Calculated properties

crystal	space group	case	theory	remark	result
monoclinic hafnium oxide	-	Nb–La complex (Nb_Hf–La_Hf), charge -1, spin 1/2, about C1 symmetry, nucleus: O with 1 Nb at 2.04 Å and 2 Hf at 2.07 to 2.12 Å, 2.04 Å from the atom with the most spin	PBEsol on HSE06 geometries	-	¹⁷O hyperfine coupling (A_xx + A_yy + A_zz)/3 3.81 MHz; anisotropic part b of the ¹⁷O hyperfine interaction (A∥ = a_iso + 2b) -3.66 MHz; local spin population from Voronoi analysis 0.035 electrons
alpha-alumina	R-3c	Y–C complex (Y_Al–C_Al), charge +2, spin 1/2, about C1 symmetry, nucleus: O with 3 Al at 1.82 to 2.01 Å, with the most spin	r2SCAN on HSE06 geometries	in a test radical the isotropic part was over 25% off the all-electron value	¹⁷O hyperfine coupling (A_xx + A_yy + A_zz)/3 -72.7 MHz; anisotropic part b of the ¹⁷O hyperfine interaction (A∥ = a_iso + 2b) -91.8 MHz
monoclinic zirconia	-	Si–Ca complex (Si_Zr–Ca_Zr), charge -1, spin 1/2, about C1 symmetry, nucleus: O with 3 Zr at 2.03 to 2.14 Å, 2.73 Å from the atom with the most spin	PBEsol on HSE06 geometries	this charge is never the stable one	¹⁷O hyperfine coupling (A_xx + A_yy + A_zz)/3 -4.84 MHz; anisotropic part b of the ¹⁷O hyperfine interaction (A∥ = a_iso + 2b) -7.16 MHz; ¹⁷O C_Q -0.44 MHz; local spin population from Voronoi analysis 0.046 electrons